Crystal; Symmetry; Case; Method; Remark; Effective mass of electrons [m_0]
MgSn₂I₆; #12; -; rev-vdW-DF2; -; 0.42
Ca₃Al₃Sn₂TaO₁₄; #150; -; r2SCAN meta-GGA; -; 0.51
C₂₁H₁₂OTe₂; #13; -; r2SCAN+rVV10; -; 1.96
Ba3ZnO4; Amm2; -; rSCAN; -; 0.43
C₄H₁₀N₂O₄; #19; (001) biaxial strain, ε = -1%; rVV10; -; 3.40
Ga4Al3P2As5; Imm2; -; OFR2; -; 0.13
ZrSnS₂Se₂; #156; (0001) biaxial strain, ε = +1.2%; r2SCAN+D3(BJ); -; 0.46
rhombohedral potassium niobate; #160; (112̄0) biaxial strain, ε = -4.5%; r2SCAN meta-GGA; -; 0.47
C₁₄H₁₂Br₄; #2; under 0.5 GPa; r2SCAN+D3(BJ); -; 0.97
cytosine monohydrate (C₄H₇N₃O₂); #14; -; rMS-RPBEl; doubtful; 8.53
C₃H₉ClSn; #11; -; r2SCAN+D3(BJ); -; 0.58
C₄H₄GaI₃N₂; #2; (010) biaxial strain, ε = -2.4%; HSE06+D3(BJ); doubtful; 4.32